First-principles data

Sc₄CoSn (C2/c) by r²SCAN → electrons per atom (filled shells, Sn 5p) 3.5, band centre from the Fermi level (filled shells, Sn 5p) -2.39 eV
NbRuRhZn (F4̄3m) by r²SCAN → reflectance (450 nm) 59 %, reflectance (550 nm) 53 %, reflectance (633 nm) 55 %, reflectance (650 nm) 55 %
CoNbSe₄ (Pmn2₁) by r2SCAN+rVV10 → states at the Fermi level per eV per atom of its element (Co 3d) 0.077, states at the Fermi level per eV per atom of its element (Nb 4d) 0.35, states at the Fermi level per eV per atom of its element (Se 4p) 0.16
La₄GeAs₂Te (P2/m) by r2SCAN+rVV10 → bulk modulus 65 GPa
CaNiGa₃Ge (I4mm) by r²SCAN → nearest neighbours (Ni–Ge) 2.29 Å, nearest neighbours (Ni–Ga) 2.34 Å, nearest neighbours (Ca–Ge) 2.96 Å
PrRu4As12 (Im-3) by r²SCAN → reflectance (450 nm) 48 %, reflectance (550 nm) 47 %, reflectance (633 nm) 47 %, reflectance (650 nm) 47 %
Sc₂HfCu₄Si₄ (Immm) by r²SCAN → interband ε2 (0.5 eV) 35, interband ε2 (0.75 eV) 25, interband ε2 (1 eV) 22, interband ε2 (1.25 eV) 25, interband ε2 (1.5 eV) 20, interband ε2 (2 eV) 19
Sc₆Mg₂ON (Fm3̄m) by r²SCAN → unscreened plasma energy of free electrons 2.17 eV, lowest plasmon 12.86 eV, sunlight absorbed by an opaque piece 52 %, daylight through a 10 nm film 29 %, mean interband ε2 from 800 to 2500 nm 22
CaSc4Sb5 (Immm), 121Sb Mössbauer spectrum by r2SCAN+rVV10 → mean isomer shift against InSb 1.05 mm/s
Na₂LiTlF₆ (P2₁/c) by r²SCAN → mean Bader charge (Na) 0.91 e, mean Bader charge (Li) 0.92 e, mean Bader charge (Tl) 1.90 e, mean Bader charge (F) -0.77 e
PdCrTiO₆ (P4₂nm) by r²SCAN → distance to the next valence band of its spin 0.03 eV
AgSiF6 (P-1) by r2SCAN shifted to the HSE06 gap → refractive index at 589 nm (at 29° from b) 1.45, refractive index at 589 nm (at 27° from c) 1.67, refractive index at 589 nm (at 34° from a) 1.71